Simulation summary

B1 Bi1 Zr2 [P6₃/mmc] / DFT (PBEsol) / formation energy per atom: -0.61 eV per atom
K2 O2 [P6̄2m] / r2SCAN+rVV10 / formation energy per atom: -1.21 eV per atom; vs observed: K2 O2 (Cmce): formation enthalpy -494.1 kJ/mol (298.15 K)